Calculated properties

O dopant in an interstitial position at the Σ5 [001](310) symmetric tilt grain boundary in NiAl of CsCl type, 0.78 nm² per solute atom / GGA-PBEsol (remark: not checked against measurements) / interstitial segregation energy from bulk NiAl at the lowest-energy segregation site (negative if exothermic) -1.88 eV
interstitial F at the coincidence interface of NiAl(110) with bcc Ta(110), Γ = 1/0.70 atoms/nm², 2:3 interface supercell, twisted by 0°, Ta lattice strained 0.1% and 0.1% / RPBE (remark: not checked against measurements; an idealized interface, with no sites tried inside the Ta) / interstitial segregation energy from bulk NiAl at the lowest-energy segregation site (negative if exothermic) -2.12 eV
interstitial B at the coincidence interface of NiAl(110) with Ru(0001), one solute atom per 0.93 nm², matched at 8:15 surface cells, rotated by 30°, Ru strained by -0.2% and -2.2% / RPBE (remark: not checked against measurements; an idealized interface, with no sites tried inside the Ru) / interstitial segregation energy from bulk NiAl at the lowest-energy segregation site (negative if exothermic) -2.91 eV